DFT results

- monoclinic CuBr$_2$·4H$_2$O in P2$_1$/c: DFT-HSE06 theoretical least direct gap 2.89 eV
- tetragonal Cu$_2$NiPS$_4$ in I$\bar{4}$: DFT-HSE06 theoretical least direct gap 1.73 eV
- orthorhombic uranium tin telluride (USnTe$_4$) in Cmc2$_1$: DFT-HSE06 theoretical least direct gap 1.21 eV
- trigonal Sr$_2$PoBr$_2$ in P$\bar{3}$m1: DFT-HSE06 theoretical least direct gap 3.29 eV, theoretical band gap with spin-orbit coupling 2.60 eV, theoretical least direct gap with spin-orbit coupling 2.60 eV